Al₂CaCu₂Sc [P3̄m1] / LAK / atomic volume 20 Å^3/atom